DFT results

Nb2Fe3Ga in P63/mmc by r2SCAN -> atomic volume 13.9 Å³ per atom
Ru2NbAl in No. 225 by r2SCAN -> magnetic moment 0.00 μ_B/atom
Pb4MnSn11Te16 in No. 8, (11-1) surface by r2SCAN+rVV10 -> surface energy σ 0.41 J/m²
LaGaGe2O7 in No. 14 by r2SCAN -> calculated Eg 3.76 eV
Gd3Ni2Si2N3 in No. 139 by r2SCAN -> calculated Eg 0.00 eV
Rh3B in Cmcm, (010) surface by r2SCAN -> adsorption energy of CO calculated with the r²SCAN functional -2.102 eV
Ag2CuSbSe4 in No. 121, (103) surface by r2SCAN+rVV10 (remark: perhaps lowered by a distortion) -> surface energy σ 0.45 J/m²
γ-TeO2, Na_i by r2SCAN, against HSE06's band edges -> position of the defect's donor level below E_CBM 1.04 eV, acceptor energy level EA measured from the top of the valence band 3.21 eV, ionisation energy of the defect's deepest level with respect to the closer band edge 1.04 eV